Simulation summary

Crystal & Symmetry & Case & Theory & Cell volume per atom [Å^3/atom] \\
\hline
NiMo$_{2}$Si$_{2}$ & C2/m & - & PET-OMat-S (machine-learned potential) & 13.5 \\
MnRuRhGe & F$\bar{4}$3m & biaxial ε$_{∥}$ = -3%, (001) plane & DFT-PBEsol & 12.9 \\